near-interface Si dangling bond with three O neighbours in SiO2/Si(001) (model 2), 2.6 Å into the amorphous SiO2 from interface 1, total charge 0, reaction: Si-Cl + H2O → Si-OH + HCl by HSE06 hybrid DFT (remark: one path at one site in one model; not checked against measurements) -> energy of the initial state relative to the neutral passivated site alone and H2O in the gas -0.08 eV, energy of the transition state relative to the neutral passivated site alone and H2O in the gas 0.99 eV, energy of the final state relative to the neutral passivated site alone and H2O in the gas -0.49 eV
•Ge≡Ge3 defect near the GeO2/Ge(001) interface, 1.5 Å into the Ge from interface 2, total charge 0, reaction: Ge-H + H2O → Ge-OH + H2 by RPBE (remark: one path at one site in one model; not checked against measurements) -> energy of the initial state relative to the neutral passivated site alone and H2O in the gas 0.41 eV, energy of the transition state relative to the neutral passivated site alone and H2O in the gas 2.10 eV